First-principles data

AlReSi (P4/nmm, No. 129) | LAK (remark: doubtful: it includes the strain energy of another functional's geometry) | E_f: -0.52 eV per atom
AuCsTe2Zn (Cmme, No. 67) | hybrid DFT (HSE06) | E_f: -0.72 eV per atom
Ag2CuRh (P4mm, No. 99) | MS1 | E_f: 0.16 eV per atom
Al2BaZn2 (I4/mmm, No. 139) | DFT (r2SCAN) | E_f: -0.28 eV per atom
BIr3Na (P6/mmm, No. 191) | DFT (r2SCAN) | E_f: -0.02 eV per atom
Y2ZrIn2 (Immm) | DFT-PBEsol | E_f: -0.33 eV per atom
CuLiSc2Se4 (I-42m, No. 121) | DFT-PBEsol | E_f: -1.16 eV per atom
CrMoN (P4/nmm, No. 129) | DFT (LDA) | E_f: -0.54 eV per atom